[HSE06 hybrid DFT] monoclinic HfO2 (P21/c), N on O's site next to N on O's site, on the O site with 3 Hf neighbours at a mean 2.08 Å and the O site with 3 Hf neighbours at a mean 2.08 Å, net spin 1 μB at charge +3 and 2 μB at charge +2, in a metastable form at charge +3 (remark: it has rearranged away from the named sites; the spin is unsure): charge-state transition level (2+/3+) referenced to the VBM = 1.91 eV, charge-state transition level (2+/3+) under the CBM = 3.81 eV
[HSE06 hybrid DFT] wurtzite AlN (P63mc), Mo on Al's site, net spin 3 μB at charge 0 and 4 μB at charge -1, in a metastable form at charge 0: charge-state transition level (-/0) referenced to the VBM = 4.29 eV, charge-state transition level (-/0) under the CBM = 1.30 eV
[HSE06 hybrid DFT] alpha-quartz silica, nearest-neighbor Sn_{Si}–Zr_{Si} pair, in its lowest form at each charge (remark: the pair may not be bound; not checked against measurements): charge-state transition level (0/+) referenced to the VBM = 0.39 eV, pressure coefficient of ε(+1/0) − EV = 150 meV/GPa, pressure coefficient of the (+1/0) transition level relative to the conduction band, as depth below the CBM = -45 meV/GPa
[DD-RSH-CAM] ordered InAs₀.₂₅P₀.₇₅ (P4̄3m), Pdᵢ defect, an ordered alloy (remark: a lower state may be missing; less sure for a partly filled d or f shell; this method missed its lab check): charge-state transition level (0/+) referenced to the VBM = 0.15 eV, charge-state transition level (0/+) under the CBM = 1.02 eV
[DD-r2SCAN] wurtzite gallium nitride, nearest-neighbor B_{Ga}–Mn_{Ga} pair, in its lowest form at each charge (remark: not checked against measurements): charge-state transition level (-/0) referenced to the VBM = 1.88 eV, pressure coefficient of ε(0/-1) − EV = 19 meV/GPa, pressure coefficient of the (0/-1) transition level relative to the conduction band, as depth below the CBM = 18 meV/GPa
[r2SCAN meta-GGA] ordered Hf₀.₅Zr₀.₅O₂ (Pc), nearest-neighbor Vac_{O}–Vac_{Zr} pair, on the O site with 2 Hf + 2 Zr neighbours at a mean 2.19 Å, net spin 0 μB at charge +2 and 1 μB at charge +1, in a metastable form at charge +1 (remark: this method missed its lab check): charge-state transition level (+/2+) referenced to the VBM = 0.54 eV, charge-state transition level (+/2+) under the CBM = 3.93 eV
[DD-r2SCAN] diamond cubic Si (Fd-3m), Ge on Si's site next to S on Si's site, net spin 1 μB at charge +1 and 0 μB at charge 0: charge-state transition level (0/+) referenced to the VBM = 0.93 eV, charge-state transition level (0/+) under the CBM = 0.22 eV
[HISS] germanium-I, nearest-neighbor S_{Ge}–Fᵢ pair, net spin 1 μB at charge 0 and 0 μB at charge -1 (remark: one charge is never the lowest (negative U); it has rearranged away from the named sites; this method missed its lab check): charge-state transition level (-/0) referenced to the VBM = 0.86 eV, charge-state transition level (-/0) under the CBM = 0.20 eV
[DD-r2SCAN] IGZO (InGaZnO₄) (P2/m), nearest-neighbor W_{In}–Oᵢ pair, with its cations ordered, on the In site with 6 O neighbours at a mean 2.19 Å, net spin 0 μB at charge +1 and 1 μB at charge 0, in a metastable form at charge +1: charge-state transition level (0/+) referenced to the VBM = 3.19 eV, charge-state transition level (0/+) under the CBM = 0.89 eV